Computed values

## one B atom on free-standing monolayer h-BN with a 21.8° tilt boundary of pentagons and heptagons, with B-B bonds, defect relaxes to a structure with nonequivalent sides, one referred to as upper, at the TS for threading through
r2SCAN+rVV10 results
remark: bonds of the sheet break open; the top is no saddle, but the path's highest minimum; changing places with one of the sheet's atoms may be far easier
vertical height above the monolayer's mid-plane: -0.90 Å
partial charge on B (Bader): 0.59 e
PAW-sphere magnetic moment of B: 0.34 μB
minimum guest-to-sheet boron–nitrogen distance r_min: 1.40 Å
shortest distance from the guest B to the sheet's B: 1.61 Å
maximum atomic displacement in the sheet: 0.82 Å

## monoclinic ZrO2 (P21/c), Tc on Zr's site, net spin 1 μB at charge -4 and 0 μB at charge -5
DD-r2SCAN results
remark: one charge is never the lowest (negative U); the host also self-traps holes; such values missed their lab check
emission FWHM at 0 K for hole capture in charge state -5: 0.50 eV

## boron arsenide (F-43m, no. 216), under (110)[001] shear, all other stress components relaxed
r²SCAN results
Cauchy shear stress τ under 1.4% shear deformation: 2.19 GPa
Cauchy shear stress τ under 3.5% shear deformation: 5.47 GPa
Cauchy shear stress τ under 7% shear deformation: 10.9 GPa
Cauchy shear stress τ under 10.5% shear deformation: 16.1 GPa
Cauchy shear stress τ under 14% shear deformation: 21.1 GPa
Cauchy shear stress τ under 17.5% shear deformation: 25.6 GPa

## α-cristobalite SiO2(101) terminated by 4.9 non-geminal single silanol groups per nm², reaction O-SiH2(NHtBu)* + O3 → O-SiH(NHtBu)(OOOH)* (oxidant's insertion; following O-H* + SiH2(NHtBu)2 → O-SiH2(NHtBu)* + tBuNH2; the grafted Si is bonded to one O of the surface), periodic surface cell, 1.63 nm²
rev-vdW-DF2//r2SCAN+rVV10 results
remark: not checked against measurements; one determinant describes ozone poorly
transition-state energy relative to the adsorbed state: 0.02 eV
E_TS − E(separated reactants): -0.23 eV
ΔE‡_rev: 3.15 eV
overall activation energy, largest rise from any state to a later one: 0.02 eV

## single Cl-for-O substitution in a low-density model of amorphous InGaZnO4 at 5.24 g/cm³, site-averaged
HSE06 (relaxed in HSE06) results
remark: a learned potential made the glass; not checked against measurements; only 4 of 8 sites gave a value; a lower hop is often missed; one hop doesn't show how mobile it is; the sites that gave a value needn't be typical
minimum E_a for a single Cl hop (q = +1): 1.49 eV

## the reaction O2* → 2 O* on Ir(211) precovered with 1.6 (Cp) per nm², 1.82 nm² cell
rev-vdW-DF2 results
length of the breaking O-O bond at the TS: 1.52 Å
TS imaginary mode frequency with a frozen slab (absolute value): 262 cm^-1
net adsorbate charge at the transition state from Bader analysis: -0.83 e
zero-point vibrational energy correction to the forward reaction barrier: -0.02 eV

## CCO on the Al/Cu-terminated η2-CuAl(001) surface, with a the longest and b the shortest cell axis
rev-vdW-DF2 results
net charge of the adsorbed species by Bader analysis: -1.67 e
change in work function due to adsorption of one adsorbate per 1.23 nm²: 0.32 eV
ω_max of the adsorbate (harmonic): 1935 cm^-1

## amorphous InGaZnO_x (In/Ga/Zn molar ratio 5/1/6), nearest metal to an H on metal at an O vacancy holding two H (charge 0)
LAK on r2SCAN geometries results
remark: such values missed their lab check; a learned potential made the glass; some sites include a lasting rearrangement of the glass
average magnitude of C_Q(⁶⁷Zn) over 6 such Zn sites: 18.6 MHz
smallest absolute ⁶⁷Zn quadrupole coupling constant C_Q among 6 sites occupied by Zn: 5.5 MHz
6-site maximum of the magnitude of C_Q = eQV_zz/h for Zn-67 where the atom in question is Zn: 33.9 MHz
⁶⁷Zn NQCC (C_Q) magnitude scatter (1σ, N = 6 Zn sites): 9.7 MHz
average of abs(C_Q) for zinc-67 over the 3 sites where it is bound to 3 O and 1 H: 21.0 MHz
average of abs(C_Q) for zinc-67 over the 3 sites where it is bound to 4 O and 1 H: 16.2 MHz